DFT results

We ran rev-vdW-DF2 on atomic N on the Si-terminated tetragonal MoSi2(112) surface (1.2 N atoms/nm², most stable site) and found that its d_min(N–Mo) is 2.22 Å.